Simulation summary

compound & symmetry & theory & remark & result \\
\hline
BaY2Si3O10 & P21/m & r2SCAN & - & shear modulus 41.5 GPa; Young's modulus 109 GPa; Poisson's ratio ν 0.32; ρ 4.27 g/cm^3; bulk modulus B 97.4 GPa; elastic anisotropy (universal index) 1.9 \\
Sn$_{2}$AsP & No. 166 & r2SCAN & - & real part of the dielectric constant at a wavelength of 633 nm -0.60; absorptive part ε$_{2}$ of the complex permittivity for 633 nm light 50 \\
intermetallic Ta$_{5}$Nb$_{4}$Mo & No. 123 & r2SCAN & metallic, and in good metals electrons carry most of the heat & B/G ratio 3.91; longitudinal sound velocity v$_{L}$ 4.53 km/s; transverse elastic wave velocity v$_{t}$ 1.98 km/s; average speed of sound 2.23 km/s; θ$_{Debye}$ 255 K; minimum phonon thermal conductivity 0.69 W/m·K \\
C$_{20}$H$_{20}$N$_{2}$NiO$_{10}$ & No. 2 & r2SCAN+rVV10 & - & formation energy -0.49 eV atom⁻¹ \\